Simulation summary

| Crystal | System | Theory | Remark | Result |
|---|---|---|---|---|
| bare Mo(110) | band of the C-C stretch of CH bonded to two C and Co (mixed with the bend of CH bonded to two C and Co; the higher in wavenumber of 2 such; 2 modes per cell) at the reacting site after the step CoCp(CO)2 → Co(C5H5)(CO)* + CO*, 1.1 nm² cell | rev-vdW-DF2 | such values missed their lab check in r2SCAN+rVV10; the product may have lower forms | harmonic vibrational frequency (intensity-weighted average) 1328 cm-1 |
| interstitial Ni in amorphous HfAl2O5 | charge state +2, EF at midgap, averaged over the lowest-energy site of each cell | r2SCAN+rVV10 on r2SCAN geometries | not checked against measurements; a learned potential made the glass; the glass settled further in some cells | E_sol (ref. bulk Ni) 0.86 eV; dissolution energy with respect to a free Ni atom -3.99 eV |